Calculated properties

Task: estimate the DFT-r2SCAN result for monoclinic Mo1 N3 Y1 in C2/c.
Answer: elastic constant (C44) 35.9 GPa, elastic constant (C55) 45.8 GPa, elastic constant (C66) 51.2 GPa, elastic constant (C15) 35.5 GPa, elastic constant (C25) 29.5 GPa and elastic constant (C35) 38.0 GPa

Task: estimate the DFT-r2SCAN result for antiperovskite Co₃SnC.
Answer: energy of formation 0.15 eV per atom